Calculated properties

DFT-r2SCAN gives Pd8As2P (C2/m) a states at the Fermi level of 0.28 per eV per atom.
DFT-r2SCAN predicts that Ho2ReB6 (Pbam, orthorhombic) has a plasma frequency of 2.35 eV, a rms Fermi velocity of 3.54 ×10⁵ m/s, a resistivity times mean free path of 34.5 ×10⁻¹⁶ Ω m², a lowest plasma frequency of 1.29 eV, a highest plasma frequency of 3.37 eV and a resistivity times mean free path along best axis of 17.0 ×10⁻¹⁶ Ω m².
r2SCAN+rVV10 predicts that Pd3In2Bi2 (R-3m, rhombohedral) has a states at the Fermi level of 0.39 per eV per atom.
DFT-r2SCAN gives Mg3PdGa3 (C2/m, monoclinic) an absorption of a small sphere in water (400 to 700 nm) of 11 μm²/μm³ and an absorption of a small sphere in water (700 to 1350 nm) of 3.0 μm²/μm³.
DFT-r2SCAN gives YSi (Cmcm, orthorhombic) a mean interband ε2 from 800 to 2500 nm of 22.
DFT-r2SCAN predicts that Ca2Ag4Al3 (Cmce) has a states at the Fermi level of 0.36 per eV per atom.
DFT-r2SCAN predicts that Zr4Ti3Co2 (C2/m, monoclinic) has an interband ε2 (3 eV) of 19 and an interband ε2 (5 eV) of 8.1.
r2SCAN+rVV10 predicts that HfZr3Se8 (R-3m, rhombohedral) has a formation energy of -1.6 eV/atom.